DFT results

With PBEsol, we obtain for TiNi6Ge3Si3 [P-6m2] a ΔHf of -0.49 eV/atom.